formula  system  method  remark  Zn solution energy with wurtzite ZnO as source and monoclinic HfO2 as sink [eV per Zn]  doping-induced change in the vacuum-level step (face with the higher undoped vacuum level minus face with the lower) [eV]
a free-standing (001) film of 6 cation layers cut from monoclinic (P21/c) Hf0.5Zr0.5O2  Hf and Zr in alternate planes, 2×1 cell, bare, doped with 1 Zn for Hf and 1 O vacancy per 53 Å² cell, dopants in the outermost cation layer at the face with the lower vacuum level before doping  r²SCAN on r²SCAN+rVV10 geometries  not checked against measurements  -0.228  0.04